Formula, System, Functional, Remark, Energy relative to adsorbed F [eV]
atomic fluorine incorporated interstitially just below the Si-terminated (111) facet of CoSi₂, "the most weakly bound atom of an adsorbed layer of 4.0 F atoms/nm² (2 per cell), with the others left on the surface, most stable site up to 2.58 Å deep", RPBE on rescaled rev-vdW-DF2 geometries, "the same calculation in rev-vdW-DF2 missed its lab check on pure metals; the thin clean slab is slightly more stable with its upper planes slid; metastable, as a structure with a displaced host atom lies lower", 3.73